Simulation summary

free-standing HfO2 slab (parent phase: non-polar orthorhombic Pbcn, orientation: (111), cation layers: 5), reference cell for hkl: 4.9 × 5.7 × 5.2 Å, adsorbate loading per face: 1 HF per 48 Å² / r2SCAN on r2SCAN+rVV10 geometries (remark: not checked against measurements; it may have no barrier to the lower form; only metastable) / surface energy per unit area (mean of both faces, relative to the crystal and free HF at 0 K): 0.62 J m-2 / E_form from bulk monoclinic P21/c and free molecular HF at 0 K: 278.2 meV per cation